Calculated properties

r2SCAN+rVV10 run on YAgSe2 (P3m1) finished: bulk modulus B = 60 GPa